Simulation summary

Compound, System, Method, Remark, ¹H principal hyperfine coupling constant (smallest in magnitude) [MHz], ¹H hyperfine parameter A_2 (principal values ordered by magnitude) [MHz], Largest-magnitude principal value of the ¹H hyperfine tensor [MHz]
C-type yttrium(III) oxide, "pair made of the H interstitial and the H interstitial, charge +1, spin 1/2, about C1 symmetry, nucleus: H with 6 O at 2.33 to 2.59 Å and 4 Y at 2.40 to 2.46 Å, part of the defect and with the most spin", HSE06, this charge is never the stable one, 1096, 1097, 1099